DFT results

r2SCAN+rVV10 gives one He atom in MgAl2O4 in the amorphous state (at one cell's bottleneck, in a ring of 4 Al and 4 O atoms, centred 1.67 Å from the nearest atom of the undisturbed glass, closest contact He to Al 2.00 Å, at the transition state) (remark: a learned potential made the glass; bonds of the glass change) a highest harmonic normal-mode frequency of the gas species with the glass network fixed of 830 1/cm and a 2nd highest harmonic frequency of the guest (host atoms fixed) of 690 1/cm.